First-principles data

With MACE-MPA-0 (machine-learned potential), we obtain for Sc3GaBAlN6 in Cm (remark: doubtful: the cell and its end members may not have kept one structure) a ΔH_mix relative to Sc3Ga2AlN6 (Cm) and Sc3B2AlN6 (Cm) of 46.39 meV per atom.